Simulation summary

otherwise clean silicon (001)-(2×1) surface, reaction PHC(CH3)3* → PC(CH3)3* + H* (decomposition of an adsorbed fragment; the group's H moves to a surface Si atom that is three or more bonds from its site, and its P atom bonds to a surface Si atom that is two bonds from its site) at the two atoms of one dimer (Si-PHC(CH3)3 and Si-H), surface cell area 2.36 nm² / r²SCAN+rVV10 / zero-point correction to the activation barrier: -0.09 eV / zero-point correction to the reaction energy: -0.01 eV